First-principles data

Calculations on Ti2VSi2 (P4/mbm, No. 127) (-1% uniaxial strain parallel to [110]) with MACE-MPA-0 (machine-learned potential) yield a softest optical mode frequency at q = 0 (negative if unstable) of 120.5 1/cm. With r2SCAN+D3(BJ), we obtain for RuNO2F6 (Cmmm) (at 6 GPa) a softest optical mode frequency at q = 0 (negative if unstable) of -51.71 1/cm. Calculations on Y2NiZnC (P4/mmm, No. 123) with HSE yield a softest optical mode frequency at q = 0 (negative if unstable) of 67.82 1/cm. With SevenNet-l3i5 (machine-learned potential), we obtain for TaAgCu4 (F-43m) a softest optical mode frequency at q = 0 (negative if unstable) of 77.52 1/cm. Calculations on Co2SbAsS2 (P2_1, No. 4) (+3% uniaxial strain parallel to [001]) with HSE yield a softest optical mode frequency at q = 0 (negative if unstable) of 130.3 1/cm. With HSE03, we obtain for MgLaAuGe2 (I-4m2, No. 119) a softest optical mode frequency at q = 0 (negative if unstable) of 31.81 1/cm. With PET-OMat-S (machine-learned potential), we obtain for SiGe4C (P3m1, No. 156) a softest optical mode frequency at q = 0 (negative if unstable) of 63.15 1/cm. Calculations on NbCu5 (F-43m, No. 216) with MACE-MPA-0 (machine-learned potential) yield a softest optical mode frequency at q = 0 (negative if unstable) of 69.01 1/cm. With PET-OMAD-S (machine-learned potential), we obtain for CuAl2BiSe2 (I-4m2, No. 119) a softest optical mode frequency at q = 0 (negative if unstable) of 41.46 1/cm, a directionally averaged lattice thermal conductivity κL at 300 K of 4.815 W/mK, a lattice contribution to the thermal conductivity normal to the c axis at 300 K of 5.642 W/mK and a Tr(κL)/3 at 300 K with zero isotopic mass variance of 4.842 W/mK. Calculations on NiGa (Cmcm, No. 63) with r²SCAN yield a softest optical mode frequency at q = 0 (negative if unstable) of 68.47 1/cm. Calculations on HfMoGe (Pnma) (+1.5% uniaxial strain along [010]) with SevenNet-l3i5 (machine-learned potential) yield a softest optical mode frequency at q = 0 (negative if unstable) of 69.49 1/cm. With LDA, we obtain for alpha-ThSi2-type LaGe2 a softest optical mode frequency at q = 0 (negative if unstable) of 60.70 1/cm. With CHGNet 0.3.0 (machine-learned potential), we obtain for Pt3Al (Pm-3m, No. 221) (+0.8% biaxial strain parallel to (110)) a softest optical mode frequency at q = 0 (negative if unstable) of 50.25 1/cm. With LDA, we obtain for CaCdO2 (P4/mmm, No. 123) a softest optical mode frequency at q = 0 (negative if unstable) of 139.4 1/cm. With HSE, we obtain for Rb4HClBr2 (P2/m, No. 10) (-3% uniaxial strain parallel to [001]) a softest optical mode frequency at q = 0 (negative if unstable) of 34.68 1/cm. With r²SCAN, we obtain for Cs2BaCd2Se4 (C2/m, No. 12) (+3.6% uniaxial strain parallel to [100]) a softest optical mode frequency at q = 0 (negative if unstable) of 33.06 1/cm, a direction-averaged optical dielectric constant of 4.460 and a static refractive index n(0) averaged over directions of 2.112.